Calculated properties

Within DD-PBE0 on HSE06 geometries, the O self-interstitial in alpha-Al2O3 (R-3c, #167) (charge -1, spin 1/2, about C2 symmetry, nucleus: Al with 6 O at 1.82 to 2.02 Å, 3.95 Å from the atom with the most spin, mean of 2 alike) (remark: this charge is never the stable one; the isotropic part lacks core polarization) is found to have an isotropic ²⁷Al HFCC of 7.69 MHz and a b(²⁷Al) = (A_∥ − A_iso)/2 of 0.96 MHz.
As replacing N in wurtzite AlN (P63mc, #186) (charge +3, spin 1/2, about C1 symmetry, nucleus: Al with 3 N at 1.83 to 1.87 Å and 1 As at 2.28 Å, 2.28 Å from the atom with the most spin) was studied in PBEsol on HSE06 geometries (remark: the isotropic part lacks core polarization), where its isotropic ²⁷Al HFCC equals -10.6 MHz and its b(²⁷Al) = (A_∥ − A_iso)/2 equals 0.33 MHz.